Computed values

According to r2SCAN+rVV10, α-P₄S₅ has a bulk modulus of 12 GPa.
According to r2SCAN+U, triclinic Na₄Mn₃Sb₂O₁₀ in P1̄ has a bulk modulus of 100 GPa.
According to r²SCAN, rhombohedral TaW₄ in R3̄m has a bulk modulus of 297 GPa.
According to r²SCAN, NiAs-type TiSb has a bulk modulus of 94 GPa.
At the r²SCAN level, TiVCu in P4/nmm shows a bulk modulus of 128 GPa.
According to r2SCAN+rVV10, Pb3WO6 in C2/c has a bulk modulus of 30 GPa.
At the PBEsol level, orthorhombic MgNi₃Si₂ in Imm2 shows a bulk modulus of 153 GPa.
According to PBEsol, tetragonal ScTiO in P4/nmm has a bulk modulus of 158 GPa.
At the r²SCAN level, Ag2CdGeS4 in I-4 shows a bulk modulus of 60 GPa.
According to r2SCAN+rVV10, triclinic Cu₂ZnGeTeS₃ in P1 has a bulk modulus of 76 GPa.
At the r2SCAN+rVV10 level, double perovskite Ba2NiMoO6 in Fm-3m shows a bulk modulus of 150 GPa.
At the r²SCAN level, hexagonal perovskite Ba₅Nb₄O₁₅ shows a bulk modulus of 122 GPa.
At the r²SCAN level, monoclinic Na₅Zr₂F₁₃ in C2/m shows a bulk modulus of 51 GPa.
At the r²SCAN level, monoclinic Ho₂MgTiO₆ in P2₁/c shows a bulk modulus of 183 GPa.
According to r²SCAN, rhombohedral Sn₂Te₅ in R3̄m has a bulk modulus of 46 GPa.
At the r²SCAN level, TlZr3N2 in P63/mmc shows a bulk modulus of 166 GPa.
According to r²SCAN, Ba2TaNb4O9 in P4/mmm has a bulk modulus of 194 GPa.
According to r2SCAN+rVV10, monoclinic CuCd₂GaSe₂S₂ in Cm has a bulk modulus of 59 GPa.
According to r²SCAN, tetragonal Zr₄CuGe in P4/mcc has a bulk modulus of 119 GPa.
At the r²SCAN level, trigonal NaInP₂Se₆ in P3̄1c shows a bulk modulus of 17 GPa.
At the r²SCAN level, cubic RbZnF₃ shows a bulk modulus of 83 GPa.
According to r²SCAN, orthorhombic ZnAlAsS in I2₁2₁2₁ has a bulk modulus of 70 GPa.
At the r2SCAN+rVV10 level, Ag2Sn2Te3 in P21/c shows a bulk modulus of 35 GPa.
At the PBEsol level, 1T-TiSe₂ in P3̄m1 shows a bulk modulus of 36 GPa.
At the r²SCAN level, cubic La₃AlBr₃ in Pm3̄m shows a bulk modulus of 43 GPa.
According to r2SCAN+rVV10, trigonal Mg₃MnTe₄ in P3̄m1 has a bulk modulus of 53 GPa.
At the r²SCAN level, CaFe2O4-type SrY₂O₄ shows a bulk modulus of 121 GPa.
At the r²SCAN level, orthorhombic Fe3B in Pnma shows a bulk modulus of 211 GPa.
According to r²SCAN, orthorhombic Zr₅Al in Cmmm has a bulk modulus of 98 GPa.
At the r²SCAN level, Zn3In2Se6 in R3 shows a bulk modulus of 43 GPa.
At the r²SCAN level, rhombohedral Sc₃S₂ in R3̄m shows a bulk modulus of 88 GPa.
According to r2SCAN+rVV10, monoclinic CaSi₇N₁₀ in Pc has a bulk modulus of 165 GPa.